First-principles data

Within rev-vdW-DF2//r²SCAN+rVV10, the reaction OH* + N2H4 → NHNH2* + H2O (surface group's replacement) on hydroxylated α-phase Al2O3(0001) at 15.3 bridging OH per nm² (1.37 nm² supercell) (remark: not checked against measurements; a higher saddle may lie on the way; the product isn't quite the equation's) is found to have a ΔE‡ relative to the adsorbed reactants of 2.82 eV, an energy of the transition state with respect to the infinitely separated reactants of 2.15 eV and a transition-state energy relative to the adsorbed products of 0.28 eV.

Within HSE06-D3(BJ)//r²SCAN+rVV10, the etch step (*O)2SiF2 + HF(g) + NH3(g) → (*O)SiF3 + *OH + NH3(g) (HF breaking the Si-O back bond, with NH3 as the proton's relay; once the site has reacted with 1 HF) on amorphous SiO2 with 4.1 F per nm² (at the Si that starts bonded to F at 1.56, F at 1.57, O at 1.60 and O at 1.60 Å, whose 1.60 Å bond breaks, 1.45 nm² cell) (remark: r2SCAN+rVV10 missed its lab check on barriers; one patch of a glass that a learned potential made; one site of one small amorphous model; the surface is metastable, as it has a lower form) is found to have a barrier height referenced to an intermediate of 0.29 eV, an E_TS (relative to separated reactants) of -0.94 eV, an energy barrier for the reverse reaction, starting from an intermediate of 0.46 eV and a maximum energy increase from any state to any later state along the reaction path, counting desorption of 0.80 eV.

The reaction C2H5* → H* + C2H4(g) (β-hydride elimination; the group's β H atom goes to the Si atom that bore the alkyl) at the two atoms of one dimer (Si-C2H5 and Si-H) on otherwise H-covered 2×1 surface of 3C-SiC(001) (1.52 nm² surface cell) was studied in RPBE//r²SCAN+rVV10 (remark: not checked against measurements; a lower path may exist; other bonds change too), where its E_a equals 3.64 eV and its barrier for the back reaction of the adsorbed products equals 1.20 eV.

The reaction Cl* + H* → HCl(g) (recombinative desorption) at two bonded surface atoms (Ga-Cl and Sb-H) on otherwise clean GaSb(110) surface (1.58 nm² surface cell) was studied in ωB97M-V//r²SCAN+rVV10 (remark: r2SCAN+rVV10 missed its lab check on barriers), where its E_a equals 1.60 eV and its barrier for the back reaction of the adsorbed products equals 0.75 eV.

Within HSE06-D3(BJ)//r²SCAN+rVV10, the reaction GaMe3 → GaMe2* + Me* (dissociative adsorption) on clean monoclinic ZrO2(-111) (1.33 nm² supercell) (remark: r2SCAN+rVV10 missed its lab check on barriers; the saddle may be that of another motion) is found to have a ΔE‡ relative to the adsorbed reactants of 0.52 eV, an energy of the transition state with respect to the infinitely separated reactants of -1.20 eV, a ΔE‡_rev of 0.12 eV and an overall reaction barrier, taken as the largest uphill energy difference from any earlier to any later state of 0.52 eV.

Within r²SCAN+rVV10, the reaction H2S(g) → SH* + H* (dissociative adsorption) at facing atoms of two dimer rows (bare Si and bare Si) on clean silicon (001) surface with a 2×1 reconstruction (2.36 nm² surface cell) (remark: this method missed its lab check on barriers; a state with two lone dangling bonds may have a lower, spin-polarized form) is found to have an activation energy with respect to the adsorbed reactant of 0.21 eV, a TS energy vs. separated reactants of -0.80 eV and a backward reaction barrier of 1.69 eV.

Within RPBE//r²SCAN+rVV10, the reaction N-H* + Al(iBu)3 → N-Al(iBu)2* + isobutane (first ligand exchange) on (0001) surface of β-Si3N4 covered with NH2 (6.0 nm⁻²) and NH (6.0 nm⁻²) (1.50 nm² supercell) (remark: r2SCAN+rVV10 missed its lab check on barriers) is found to have a ΔE‡ relative to the adsorbed reactants of 1.17 eV, an energy of the transition state with respect to the infinitely separated reactants of 1.27 eV, a transition-state energy relative to the adsorbed products of 1.66 eV and an overall barrier height including desorption, max(E_j − E_i) over all states i and later states j of 1.27 eV.

The reaction ZrCl4 → ZrCl3* + Cl* (dissociative adsorption) on adsorbate-free anatase TiO2(101) (1.16 nm² supercell) was studied in rev-vdW-DF2//r²SCAN+rVV10 (remark: r2SCAN+rVV10 missed its lab check on barriers; a higher saddle may lie on the way), where its ΔE‡ relative to the adsorbed reactants equals 0.86 eV, its energy of the transition state with respect to the infinitely separated reactants equals -1.36 eV and its ΔE‡_rev equals 0.23 eV.

Within RPBE//r²SCAN+rVV10, the reaction H* + H* → H2(g) (recombinative desorption) at two neighbouring top atoms (Al-H and Al-H) on H-covered AlN(0001) (H on three top atoms in four, 1.00 nm² cell) (remark: r2SCAN+rVV10 missed its lab check on barriers; a higher saddle may lie on the way) is found to have an E_a of 2.14 eV, a reverse activation energy from an intermediate of 0.29 eV and an overall barrier height including desorption, max(E_j − E_i) over all states i and later states j of 2.21 eV.

The reaction GeH2* → Ge* + H2(g) (elimination from an adsorbed fragment; the group's H leaves with one of its own H atoms) bridging the two atoms of one dimer (Ge and Ge) on otherwise H-covered Ge(001)-2×1 (2.56 nm² cell) was studied in RPBE//r²SCAN+rVV10 (remark: not checked against measurements; the surface rearranged as it relaxed), where its E_a equals 0.97 eV and its barrier for the back reaction of the adsorbed products equals 0.67 eV.

The reaction InMe3 → InMe2* + Me* (dissociative adsorption) on clean monoclinic HfO2(-111) (1.31 nm² supercell) was studied in r²SCAN+rVV10 (remark: this method missed its lab check on barriers; the saddle may be that of another motion), where its ΔE‡ relative to the adsorbed reactants equals 0.29 eV, its energy of the transition state with respect to the infinitely separated reactants equals -1.30 eV and its ΔE‡_rev equals 0.10 eV.

Within rev-vdW-DF2//r²SCAN+rVV10, the reaction CH3* + H* → CH4(g) (recombinative desorption) at two bonded surface atoms (Ga-CH3 and Bi-H) on otherwise clean GaAs(110) surface (1.35 nm² surface cell) (remark: r2SCAN+rVV10 missed its lab check on barriers) is found to have an E_a of 0.81 eV and a barrier for the back reaction of the adsorbed products of 1.84 eV.